First-principles data

Crystal  Space group  System  Theory  Remark  Result
Ni5Si  Cmmm  no spin  LAK  -  DOS near EF (about ±0.4 eV) 1.118 states/eV per atom
Cd₂GeSe₄  Ama2, No. 40  -  LDA  doubtful: it includes the strain energy of another functional's geometry  ΔEf -0.3 eV atom⁻¹
Ag₅Pd₅Sn₂  Pmm2, No. 25  Pmm2 ordering, 17% unlike pairs  WC  -  DOS near EF (about ±0.4 eV) 0.396 states/eV per atom
NiPt  Amm2, No. 38  +0.5% axial strain in the [001] direction  MEAM (force field)  -  E_strained − E_unstrained 0.222 meV atom⁻¹; tension-positive uniaxial stress 1.083 GPa
Zr₄Mo₂C₃  P3m1, No. 156  -  v2-sregTM  -  theoretical energy gap 0.0 eV
MnCrF₅  C2/c, No. 15  -  HSE06  -  ΔEf -3.0 eV atom⁻¹
Mn₃STe₂  Imm2, No. 44  lattice fixed to that of Zn₃STe₂  HSE06  -  largest on-site spin moment 4.501 Bohr magnetons
MoTiGaC  P3̄m1, No. 164  -  PET-OMat-S (machine-learned potential)  -  lowest zone-centre optic mode frequency (negative when imaginary) 90.25 cm⁻¹
Ti₂Cr₂CN₃  Cmm2, No. 35  -  PBEsol  -  theoretical energy gap 0.0 eV
InAl₂NSb₂  Cm, No. 8  -  PBEsol  -  volume per atom 22 Å³ per atom
La₂SbTe  Imma, No. 74  -  PBEsol  -  ΔEf -1.5 eV atom⁻¹
SbNO₂F₆  Cmmm, No. 65  external pressure of 2 GPa  r²SCAN+D3(BJ)  -  energy at which optical absorption first reaches 10 per micrometre 4.933 eV; optical reflectance for 589 nm light 5.238 %; refractive index n (λ = 589 nm) 1.594; Im(ñ) at 589 nm 0.000; refractive index n (λ = 193 nm) 1.790; Im(ñ) at 193 nm 0.103